- NaGaSe2O8 (No. 12): HSE12s bulk modulus 38 GPa
- Ti6BSb2 (No. 189): MACE-MPA-0 (machine-learned potential) bulk modulus 144 GPa
- Au3TaSe4 (No. 215): DFT (PBEsol) bulk modulus 35 GPa
- In2GaAsSb2 (No. 8): DFT (PBEsol) bulk modulus 60 GPa